Simulation summary

compound & symmetry & case & theory & remark & vacancy trapping energy of interstitial fluorine neglecting zero-point energy (positive when trapping is favorable) [eV] & energy released when the vacancy captures an interstitial F atom (positive if exothermic, with r²SCAN zero-point correction) [eV] \\
\hline
Mo$_{2}$C & Pbcn & one F atom captured by the Mo monovacancy, 3 Mo and 1 C around the fluorine atom & PBEsol on rescaled r2SCAN geometries & not checked against measurements & 2.45 & 2.45 \\
V2N & P-31m & F trapped at a vacancy of N, the lowest of the inequivalent N sites, F next to 6 V & RPBE on rescaled r2SCAN geometries & not checked against measurements & 1.13 & 1.12 \\